First-principles data

At the DFT (PBEsol) level, Zr3RuFe2(101) (#123) (film 12.0 angstroms in thickness) shows a surface formation energy of 2.67 J m-2.

At the r2SCAN+SOC level, ZrMoGe(010) (#62) (film 7.1 angstroms in thickness) shows a surface formation energy of 2.33 J m-2.

According to MACE-MPA-0 (machine-learned potential), YMn2Si(11-20) (#160) (film 5.8 angstroms in thickness) has a surface formation energy of 1.70 J m-2.

According to optB88-vdW, BaZn2AsSb(100) (#129) (film 7.3 angstroms in thickness) (remark: doubtful: it includes the strain energy of another functional's geometry) has a surface formation energy of 0.56 J m-2.

According to DFT (r2SCAN), NbIr(100) (#51) (film 13.7 angstroms in thickness) has a surface formation energy of 2.25 J m-2.

According to hybrid DFT (HSE06), Ca6GaAl(100) (#139) (film 7.9 angstroms in thickness) (remark: doubtful: it includes the strain energy of another functional's geometry) has a surface formation energy of 0.57 J m-2.

According to HSE12, monoclinic HfO2(110) (film 3.6 angstroms in thickness) (remark: doubtful: it includes the strain energy of another functional's geometry) has a surface formation energy of 1.24 J m-2.

According to PET-MAD-S 1.6 (machine-learned potential), the (100) surface of MgGa (Cmcm) (9.8 Å film) has a surface formation energy of 0.87 J m-2.

According to hybrid DFT (HSE06), MAX-phase Ti2GaC(11-20) (film 6.1 angstroms in thickness) (remark: doubtful: it includes the strain energy of another functional's geometry) has a surface formation energy of 2.58 J m-2.

According to DFT (PBEsol), NbNi4(001) (#74) (film 18.3 angstroms in thickness) has a surface formation energy of 2.56 J m-2.

According to MEAM (force field), Co(0001) (#166) (film 22.6 angstroms in thickness) has a surface formation energy of 1.74 J m-2. As measured, Co (phase not stated) has a mean surface energy of 2.282 J/m² (high temperature, printed temperature unit doubtful).

At the AM05 level, SrAl2TiO6(010) (#15) (film 11.0 angstroms in thickness) (remark: doubtful: it includes the strain energy of another functional's geometry) shows a surface formation energy of 1.98 J m-2.

According to DFT (LDA), ScNiP(100) (#62) (film 12.5 angstroms in thickness) (remark: doubtful: it includes the strain energy of another functional's geometry) has a surface formation energy of 2.43 J m-2.

At the PET-OMat-S (machine-learned potential) level, the (010) surface of CdHg4ZnS6 (Cm) (6.1 Å film) shows a surface formation energy of 0.22 J m-2.

At the DFT (LDA) level, Ru2CoAl2(001) (#139) (film 7.0 angstroms in thickness) shows a surface formation energy of 1.47 J m-2.

According to SevenNet-l3i5 (machine-learned potential), KH2NiPO5(100) (#31) (film 8.3 angstroms in thickness) has a surface formation energy of 0.47 J m-2.

At the SG4 level, TiMo8(100) (#12) (film 6.0 angstroms in thickness) (remark: doubtful: it includes the strain energy of another functional's geometry) shows a surface formation energy of 3.55 J m-2.

At the r2SCAN-L level, SrZn(001) (#62) (film 6.2 angstroms in thickness) (remark: doubtful: it includes the strain energy of another functional's geometry) shows a surface formation energy of 0.52 J m-2.

According to DFT (PBEsol), MgCdZnS3(10-10) (#186) (film 3.4 angstroms in thickness) has a surface formation energy of 0.57 J m-2.

According to HSEsol, LaNi2SnP(100) (#129) (film 8.5 angstroms in thickness) (remark: doubtful: it includes the strain energy of another functional's geometry) has a surface formation energy of 1.24 J m-2.

According to DFT (PBEsol), the (010) surface of Sc2InN3 (Pmmn) (4.5 Å film) has a surface formation energy of 1.12 J m-2.

At the SOGGA level, SrV3O8(100) (#12) (film 4.3 angstroms in thickness) (remark: doubtful: it includes the strain energy of another functional's geometry) shows a surface formation energy of 1.44 J m-2.

According to hybrid DFT (HSE06), the (110) surface of V3W3N4 (P4mm) (4.1 Å film) (remark: doubtful: it includes the strain energy of another functional's geometry) has a surface formation energy of 1.55 J m-2.

At the hybrid DFT (HSE06) level, BeHgS2(100) (#31) (film 5.5 angstroms in thickness) shows a surface formation energy of 0.29 J m-2.